Task: estimate the rev-vdW-DF2 result for the band of the C-H stretch of CH3 bonded to N (one mode per cell) at the reacting site after the step SiMe3(NMe2) → SiMe3* + NMe2* on bare α-quartz SiO2(0001), closed by siloxane bridges (1.4 nm² cell) (remark: such values missed their lab check in r2SCAN+rVV10; the product may have lower forms).
Answer: harmonic frequency ω 3087 cm^-1